Calculations on LuNbO4 [P-4m2] with PBEsol (remark: doubtful) yield an electron effective mass of 0.58 electron masses.

With PBEsol, we obtain for Ge5Si9 [R3m] an electron effective mass of 0.27 electron masses.

With PW91, we obtain for Sc4InGaN6 [Pm, monoclinic] an electron effective mass of 0.44 electron masses.

With r²SCAN, we obtain for GaAl5P3As3 [P3m1, trigonal] (-1% biaxial strain in the (0001) plane) an electron effective mass of 0.33 electron masses.

Calculations on Sr2HfTiO6 [C2/m, monoclinic] (on the lattice of Sr2HfSnO6) with PBEsol (remark: doubtful) yield an electron effective mass of 0.75 electron masses.

Calculations on SrMgF4 [Cmc21] (-2% biaxial strain in the (001) plane) with PBE yield an electron effective mass of 0.54 electron masses.

With TASK, we obtain for ordered W0.25Mo0.75S2 [P-6m2, hexagonal] (remark: doubtful) an electron effective mass of 0.68 electron masses.

With PBEsol, we obtain for H4MnO2Br2 [C2/m, monoclinic] (+2% uniaxial strain along [010]) (remark: not the ground state; doubtful) an electron effective mass of 1.96 electron masses.

Calculations on SrPbHfTiO6 [I-4] (-2% biaxial strain in the (100) plane) with PBE yield an electron effective mass of 0.80 electron masses.

With PBEsol, we obtain for ScYAl2O6 [P4/mmm] an electron effective mass of 0.66 electron masses.

With r²SCAN, we obtain for ScTaO4 (scandium tantalate) [P-4m2, tetragonal] (remark: doubtful) an electron effective mass of 0.72 electron masses.

Calculations on YLuO3 [R32, rhombohedral] with WC yield an electron effective mass of 0.43 electron masses.

Calculations on w-boron nitride (-0.8% biaxial strain in the (11-20) plane) with GLLB-SC yield an electron effective mass of 0.42 electron masses.

Calculations on wurtzite GaP [P63mc] (+0.8% uniaxial strain along [11-20]) with PBEsol yield an electron effective mass of 0.18 electron masses. Measurements on unstrained GaP (zincblende, F-43m) find an electron mass of 0.35 m_e.

With revPBE+D3(BJ), we obtain for ordered Ga0.25Al0.75As [Cm, monoclinic] (+4.5% shear strain between [001] and [010]) an electron effective mass of 0.14 electron masses.

Calculations on WMoS2Se2 [P3m1, trigonal] (at 1.5 GPa) with GFN1-xTB (tight binding) yield an electron effective mass of 1.14 electron masses.

Calculations on HfZr2TiO8 [P-42m, tetragonal] with PBE (remark: doubtful) yield an electron effective mass of 1.97 electron masses.

With PW91, we obtain for Y2ScInN4 [I-4m2] (+4.5% biaxial strain in the (001) plane, other dimensions held) an electron effective mass of 0.38 electron masses.

Calculations on YAlGa2N4 [I-4, tetragonal] (-0.8% uniaxial strain along [001]) with mBJ yield an electron effective mass of 0.32 electron masses.

With PBE, we obtain for perovskite KZnF3 [Pm-3m] an electron effective mass of 0.45 electron masses.

Calculations on CaHgF4 [Cmmm, orthorhombic] with PBEsol yield an electron effective mass of 0.58 electron masses.

With PBEsol, we obtain for ilmenite-type magnesium metastannate [R-3, rhombohedral] (at 2.5 GPa) an electron effective mass of 0.29 electron masses.

With r²SCAN, we obtain for In4P3As [Cm] (+1.5% biaxial strain in the (001) plane, other dimensions held) an electron effective mass of 0.05 electron masses.

Calculations on MgZnSi2O6 [Cm] with optB88-vdW yield an electron effective mass of 0.39 electron masses.